DFT results

Compound	Symmetry	System	Method	Remark	Result
trigonal Co2AlPb2	#164	(0001) plane strained biaxially by +1%	MACE-MPA-0 (machine-learned potential)	doubtful: it relaxed to a cell whose proportions differ from the given one's by over 8%	E_strained − E_unstrained 1.805 meV per atom; mean in-plane normal stress in the tension-positive convention 1.380 GPa
orthorhombic SnGe2O6	#21	-	PBEsol	-	V/N 18.3 Å³/atom
orthorhombic Si2GeSn	#51	uniaxial ε_[100] = +1.6%, ε⊥ = 0	GFN1-xTB (tight binding)	-	E_strained − E_unstrained 2.076 meV per atom; axial stress under uniaxial loading (tensile positive) 1.772 GPa
double perovskite Ca2CoReO6	-	-	r²SCAN	-	net magnetic moment μ 0.20 μB/atom